Computed values

fcc Co, substitutional copper, site fraction 1/27 by DFT (r2SCAN) -> electronic density of states near the Fermi level (within about 0.4 eV) 0.730 states/eV per atom, spin polarisation in the vicinity of the Fermi level -63.34 %, total spin magnetic moment of the cell 47.86 Bohr magnetons, largest on-site spin moment 1.904 Bohr magnetons
La5YO9 (space group Cm), P substituting for O (site 1 of 9), 1 in 18 by SevenNet-0+D3(BJ) (machine-learned potential) -> energy of substitution 5.60 eV